Simulation summary

r2SCAN gives tetragonal NpBi3 [I4/mmm] (remark: with spin-orbit coupling) an energy above competing phases of 68 meV/atom. r2SCAN predicts that NaMg4Sn2 [P42/mnm] has an energy above competing phases of 65 meV/atom and a states at Fermi level of 0.24 per eV per atom. r2SCAN+U gives monoclinic GaV2O6 [Cm] an energy above competing phases of 74 meV/atom. r2SCAN+rVV10 gives tetragonal Ga4Bi3As [I-42m] (remark: with spin-orbit coupling) an energy above competing phases of 51 meV/atom. r2SCAN gives hexagonal SrAl9ZrO15(BO3) [P63/m] an energy above competing phases of -5 meV/atom. r2SCAN predicts that rhombohedral Ni2Bi3 [R-3c] (remark: with spin-orbit coupling) has an energy above competing phases of 86 meV/atom. r2SCAN+rVV10 gives rhombohedral InSnBr3 [R3c] (remark: with spin-orbit coupling) an energy above competing phases of 57 meV/atom. r2SCAN gives orthorhombic ZrGeSi [Cmcm] an energy above competing phases of 23 meV/atom, a cohesive energy of 5.37 eV/atom and a states at Fermi level of 0.21 per eV per atom. HSE06 gives monoclinic CaBi4O9 [P2/c] (remark: with spin-orbit coupling) an energy above competing phases of 58 meV/atom. HSE06+D3 gives rhombohedral Sn5Te4S [R3m] (remark: with spin-orbit coupling) an energy above competing phases of 32 meV/atom.